1. wurtzite AlN (P6<sub>3</sub>mc, No. 186), zirconium-on-aluminum substitution adjacent to a nitrogen monovacancy (Zr<sub>Al</sub>–V<sub>N</sub>), charge +1, spin 1/2, about Cs symmetry, nucleus: Al with 4 N at 1.89 to 1.90 Å, 3.19 Å from the atom with the most spin: r2SCAN on HSE06 geometries (remark: the isotropic part lacks core polarization) isotropic ²⁷Al hyperfine coupling a 8.18 MHz, axial ²⁷Al hyperfine coupling b (A∥ = a + 2b) 0.87 MHz
2. hydroxylated β-Ga<sub>2</sub>O<sub>3</sub>(010) (5.8 terminal OH/nm², 5.8 bridging OH/nm²), N atom (in H3N2; bonded to H and N, and to Ga of the surface; accepting an H bond from O) of the adsorbed product of the step OH* + N2H4 → NHNH2* + H2O, θ = 0.73 nm⁻²: PBEsol ΔSCF on r2SCAN+rVV10 geometries (remark: its lab check passed, but had no case like this; the product may have lower forms) core-level N 1s binding energy (from the vacuum level of the adsorbate-free surface, calibrated to one measured line) 403.76 eV
3. inward O diffusion step at the RhAl(110) surface terminated by Al and Rh, 1.3 O atoms/nm², from the lowest-energy site within 2.15 Å below the surface to the lowest-energy site at a depth of 2.15–4.3 Å: r2SCAN+rVV10 on rescaled rev-vdW-DF2 geometries (remark: not checked against measurements) overall barrier (without zero-point energy) 0.40 eV
4. MoC (molybdenum carbide) (P-6m2, No. 187), platinum-on-molybdenum substitution (Pt<sub>Mo</sub>), element-rich limits at μ<sub>i</sub> = μ<sub>i</sub>(pure element) or where a vacancy formation energy reaches zero, other compounds neglected: optB86b-vdW on r2SCAN geometries (remark: not checked against measurements) solution energy (Mo-rich, Pt from bulk Pt) 2.80 eV, solution energy (C-rich, Pt from bulk Pt) 2.35 eV
5. polar orthorhombic (Pca21) HfO<sub>2</sub> with Ba on 3.12% of the cation sites and W on 3.12% of the cation sites, zero stress, one Hf<sub>30</sub>BaWO<sub>64</sub> SQS supercell, coherent switching path through the t-phase: r2SCAN+rVV10 (remark: the tetragonal structure is distorted) volume per cation site (at the transition state) 33.89 Å³, theoretical band gap (at the transition state) 3.2 eV
6. monoclinic HfO2 (P21/c), Sr on Hf's site next to Ti on Hf's site, in its lowest form at each charge: HSE06 (remark: the pair may not be bound; the supercell may bias an open shell's anisotropy; not checked against measurements) change in formation energy at a hydrostatic volume change of -1.5% (charge -3, Fermi level at the valence band top) 308 meV, change in formation energy at a hydrostatic volume change of +1.5% (charge -3, Fermi level at the valence band top) -280 meV, change in formation energy at -2% biaxial strain in the (001) plane (charge -3, Fermi level at the valence band top) 663 meV, change in formation energy at +2% biaxial strain in the (001) plane (charge -3, Fermi level at the valence band top) -573 meV, change in formation energy at -1% strain under uniaxial stress along [100] (charge -3, Fermi level at the valence band top) 199 meV, change in formation energy at +1% strain under uniaxial stress along [100] (charge -3, Fermi level at the valence band top) -205 meV
7. wurtzite ZnO(10-10) face after fluorination to 11.9 F atoms per nm², C atom (in C5H7O2; bonded to 3 H and C; one of 2 alike) of reacted acetylacetone (enol) (split into C5H7O2 (on Zn) and H (on O)), θ = 0.75 nm⁻²: r2SCAN on r2SCAN+rVV10 geometries (remark: the surface is metastable, as it has a lower form; other products may be lower) Bader charge of C (ground state) 0.03 e, Bader charge of C (with the core hole, counting its charge) -1.12 e, adsorbate's gain of Bader electrons with the core hole (which overstates the charge transfer) 0.13, range of the initial-state C 1s shifts over the like atoms (highest less lowest) 0.09 eV
8. amorphous In2O3, O atom (bonded to 4 In; 2.93 Å from the defect) at an O vacancy with one H 2.6 Å away (charge -1; as H on metal; the missing O was bonded to 4 In; the metals nearest to the vacant site are In at 1.8 Å, In at 2.1 Å, In at 2.3 Å, In at 3.0 Å and In at 3.9 Å): r2SCAN (remark: such values missed their lab check; a learned potential made the glass; it may ionize in a larger cell; metals trap two of the electrons, and in HSE06 such forms are almost never as stable as charge +1) quadrupole coupling C_Q of ¹⁷O 3.13 MHz, field-gradient asymmetry η 0.27